crystal & space group & theory & volume [Å³/atom] \\
\hline
La8Co3Au2 & C2/m & r2SCAN & 31.2 \\